Computed values

Calculations on one He atom in sp²-bonded amorphous phase of BN (in the ring of 7 B and 7 N forming one cell's limiting constriction, whose centre lies 2.01 Å from the nearest atom of the undistorted network, shortest contact 2.16 Å for He···N) with rev-vdW-DF2 on r²SCAN+rVV10 geometries (remark: not checked against measurements; the glass is a bond-switching model) yield a barrier to permeation (highest point of the easiest path through the glass, relative to the free gas) of 1.08 eV and a barrier to diffusion (highest point of the easiest path through the glass, relative to the lowest site) of 1.15 eV.
Calculations on one He atom in regular-density glassy SiO$_{2}$ (structure created by bond switching) (in the ring of 8 Si and 8 O forming one cell's limiting constriction, whose centre lies 2.12 Å from the nearest atom of the undistorted network, shortest contact 2.34 Å for He···O) with rev-vdW-DF2 on r²SCAN+rVV10 geometries (remark: the same calculation in r2SCAN+rVV10 missed its lab check on average over such films; the glass is a bond-switching model) yield a barrier to permeation (highest point of the easiest path through the glass, relative to the free gas) of 0.22 eV and a barrier to diffusion (highest point of the easiest path through the glass, relative to the lowest site) of 0.27 eV.
With r²SCAN on r²SCAN+rVV10 geometries, we obtain for one He atom in a-ZrO$_{2}$ (in the ring of 4 Zr and 4 O forming one cell's limiting constriction, whose centre lies 1.54 Å from the nearest atom of the undistorted network, shortest contact 1.93 Å for He···O) (remark: not checked against measurements; a learned potential made the glass; bonds of the glass change) a barrier to permeation (highest point of the easiest path through the glass, relative to the free gas) of 2.35 eV and a barrier to diffusion (highest point of the easiest path through the glass, relative to the lowest site) of 2.11 eV.
Calculations on one CO molecule in BPSG oxide with atomic ratios B/Si = 3/14 and P/Si = 2/14 (simulation cell Si$_{28}$B$_{6}$P$_{4}$O$_{75}$) (at the bottleneck in one periodic cell, closest contact 2.43 Å between C of the gas and O of the glass, opening centred 1.85 Å from the nearest atom of the undisturbed structure) with r²SCAN on r²SCAN+rVV10 geometries (remark: not checked against measurements; the glass is a bond-switching model; what the saddle joins is unconfirmed; the top is approximate, as no saddle converged) yield a barrier to permeation (highest point of the easiest path through the glass, relative to the free gas) of 1.54 eV and a barrier to diffusion (highest point of the easiest path through the glass, relative to the lowest site) of 1.64 eV.
With r²SCAN+rVV10, we obtain for one H2O molecule in amorphous SiC:H with a hydrogen content of 42 at.% (simulation cell Si$_{40}$C$_{44}$H$_{60}$) (remark: not checked against measurements; the glass is a bond-switching model; in some cells a lower path may be missing, or what the saddle joins is unconfirmed, or the barrier is only a lower bound for its path) a barrier to permeation (highest point of the easiest path through the glass, relative to the free gas, median over 5 cells) of 0.95 eV, a barrier to permeation with zero-point energy (highest point of the easiest path through the glass, relative to the free gas, median over 5 cells) of 1.06 eV, a barrier to diffusion (highest point of the easiest path through the glass, relative to the lowest site, median over 5 cells) of 1.43 eV and a barrier to diffusion with zero-point energy (highest point of the easiest path through the glass, relative to the lowest site, median over 5 cells) of 1.50 eV.
Calculations on one NO molecule in hydrogenated amorphous silicon carbonitride (SiCN:H) with 39% H (modelled as Si36N22C28H54) (at one cell's bottleneck, centred 2.06 Å from the nearest atom of the undisturbed glass, closest contact N to H 2.21 Å) with r²SCAN on r²SCAN+rVV10 geometries (remark: not checked against measurements; the glass is a bond-switching model; the search can miss sites where the gas takes an electron or reacts; the barrier is only a lower bound for its path; the top is approximate, as no saddle converged) yield a barrier to permeation (highest point of the easiest path through the glass, relative to the free gas) of 0.14 eV and a barrier to diffusion (highest point of the easiest path through the glass, relative to the lowest site) of 0.26 eV.
With r²SCAN+rVV10, we obtain for one Kr atom in porous organosilicate glass (SiCOH) with two methyl groups to three Si (modelled as Si27C18O45H54) (remark: not checked against measurements; the glass is a bond-switching model; in some cells what the saddle joins is unconfirmed, or a lower path may be missing, or the top is approximate, as no saddle converged) a barrier to permeation (highest point of the easiest path through the glass, relative to the free gas, median over 5 cells) of -0.11 eV, a barrier to permeation with zero-point energy (highest point of the easiest path through the glass, relative to the free gas, median over 5 cells) of -0.11 eV, a barrier to diffusion (highest point of the easiest path through the glass, relative to the lowest site, median over 5 cells) of 0.11 eV and a barrier to diffusion with zero-point energy (highest point of the easiest path through the glass, relative to the lowest site, median over 5 cells) of 0.11 eV.
With PBE0-D3(BJ) on r²SCAN+rVV10 geometries, we obtain for one CO2 molecule in a-SiO$_{2}$ (1 OH per 6 Si, Si$_{36}$O$_{75}$H$_{6}$ supercell) (at the bottleneck in one periodic cell, closest contact 1.97 Å between O of the gas and H of the glass, opening centred 0.7 Å from the nearest atom of the undisturbed structure) (remark: not checked against measurements; the glass is a bond-switching model; a lower path may be missing) a barrier to permeation (highest point of the easiest path through the glass, relative to the free gas) of 0.60 eV and a barrier to diffusion (highest point of the easiest path through the glass, relative to the lowest site) of 0.96 eV.
Calculations on one H2O molecule in silicon (amorphous, hydrogenated, 10 at.% H, cell formula H$_{12}$Si$_{108}$) (at the bottleneck of one cell, ring of 10 Si atoms, centered 1.92 Å from the nearest atom of the unperturbed glass, shortest O–Si distance 1.86 Å) with rev-vdW-DF2 on r²SCAN+rVV10 geometries (remark: not checked against measurements; a learned potential made the glass; for the intact gas, which may also react with the glass; the gas is partly an ion, which semilocal DFT favours; a lower path may be missing) yield a barrier to permeation (highest point of the easiest path through the glass, relative to the free gas) of 3.17 eV and a barrier to diffusion (highest point of the easiest path through the glass, relative to the lowest site) of 3.76 eV.
Calculations on one Kr atom in hydrogenated a-SiCN containing 21 atom % H (Si$_{46}$N$_{32}$C$_{26}$H$_{28}$ supercell) (at the bottleneck in one glass model, encircled by 6 Si, 3 C and 3 N atoms, centred 0.7 Å from the closest atom of the undistorted host, tightest contact 2.34 Å from guest Kr to host H) with rev-vdW-DF2 on r²SCAN+rVV10 geometries (remark: not checked against measurements; the glass is a bond-switching model; bonds of the glass change) yield a barrier to permeation (highest point of the easiest path through the glass, relative to the free gas) of 5.23 eV.
With r²SCAN on r²SCAN+rVV10 geometries, we obtain for one H2 molecule in a-Al$_{3}$O$_{3}$N (in the ring of 4 Al and 4 O forming one cell's limiting constriction, whose centre lies 1.89 Å from the nearest atom of the undistorted network, shortest contact 1.96 Å for H···O) (remark: not checked against measurements; a learned potential made the glass; bonds of the glass change; for the intact gas, which may also react with the glass) a barrier to permeation (highest point of the easiest path through the glass, relative to the free gas) of 2.52 eV and a barrier to diffusion (highest point of the easiest path through the glass, relative to the lowest site) of 2.07 eV.
With r²SCAN+rVV10, we obtain for one Ne atom in amorphous Al2O3 (at one cell's bottleneck, in a ring of 6 Al and 6 O atoms, centred 0.68 Å from the nearest atom of the undisturbed glass, closest contact Ne to O 2.17 Å) (remark: not checked against measurements; a learned potential made the glass; bonds of the glass change) a barrier to permeation (highest point of the easiest path through the glass, relative to the free gas) of 3.44 eV, a barrier to diffusion (highest point of the easiest path through the glass, relative to the lowest site) of 3.29 eV and a zero-point correction to the barrier to permeation of 0.04 eV.